the reaction SiI3N(CH3)2* → SiI2N(CH3)2* + I* on Sc/Si-terminated ScSi(010) (axes c < a < b) / RPBE//rev-vdW-DF2 (remark: it probably has a faster way to split; no saddle, as the path falls straight to the products; a reactant or product has no intact minimum) / peak energy of the proposed reaction pathway with respect to the gaseous reactant -0.15 eV
the reaction WBr5* → WBr4* + Br* on Si-terminated tetragonal WSi2(112) precovered with 18.5 W per nm², 1.24 nm² cell / rev-vdW-DF2 (remark: this method missed its lab check on clean surfaces' barriers; the layer is metastable; no saddle, as the path falls straight to the products; a reactant or product has no intact minimum; further bonds break past the saddle) / peak energy of the proposed reaction pathway with respect to the gaseous reactant -9.13 eV
the reaction PtCl2(CO)2* → PtCl(CO)2* + Cl* on Si-terminated PtSi(011) (axes b < a < c) precovered with 5.7 I per nm², 1.58 nm² cell / optB88-vdW//rev-vdW-DF2 (remark: the same calculation in rev-vdW-DF2 missed its lab check on clean surfaces' barriers; the barrier may be far too high, as the top wasn't joined to the reactant; any barrier to entering the layer is left out; no saddle, as the path falls straight to the products) / peak energy of the proposed reaction pathway with respect to the gaseous reactant 0.10 eV
splitting of molecularly adsorbed I2 into 2 I adatoms on Co/Si-terminated CoSi₂(110) / RPBE//rev-vdW-DF2 (remark: no saddle, as the path falls straight to the products; a reactant or product has no intact minimum) / peak energy of the proposed reaction pathway with respect to the gaseous reactant -0.65 eV
reaction Mo((CH3)3CN)2(N(CH3)2)2* → Mo((CH3)3CN)2(N(CH3)2)* + N(CH3)2* on Si-terminated tetragonal MoSi2(112) precovered with 19.4 Mo per nm², lateral cell area: 1.65 nm² / optB88-vdW//rev-vdW-DF2 (remark: the same calculation in rev-vdW-DF2 missed its lab check on clean surfaces' barriers; no saddle, as the path falls straight to the products; the top lies below the separated reactants or products) / peak energy of the proposed reaction pathway with respect to the gaseous reactant -6.08 eV
the reaction SiH3CH3* → SiH2CH3* + H* on Si-terminated NbSi2(10-12) precovered with 16.9 Nb per nm², 1.53 nm² cell / RPBE//rev-vdW-DF2 (remark: the surface itself rearranges; the layer rearranges into a lower form than its reference; the layer is metastable; no saddle, as the path falls straight to the products) / peak energy of the proposed reaction pathway with respect to the gaseous reactant -1.39 eV
reaction Al(CH3CH(CH2)CH3)3* → Al(CH3CH(CH2)CH3)2* + CH3CH(CH2)CH3* on Al-terminated θ-CuAl2(001) precovered with 1.6 hfac per nm², 1.83 nm² cell, hfac: hexafluoroacetylacetonate / rev-vdW-DF2 (remark: this method missed its lab check on clean surfaces' barriers; the barrier may be far too high, as the top wasn't joined to the reactant; no saddle, as the path falls straight to the products) / peak energy of the proposed reaction pathway with respect to the gaseous reactant -0.52 eV
the reaction Rh(acac)(cod)* → Rh(cod)* + acac* on Rh(211) precovered with 5.6 Al per nm², 1.78 nm² cell, acac: acetylacetonate, cod: 1,5-cyclooctadiene / rev-vdW-DF2 (remark: this method missed its lab check on clean surfaces' barriers; no saddle was found on the path) / peak energy of the proposed reaction pathway with respect to the gaseous reactant -3.21 eV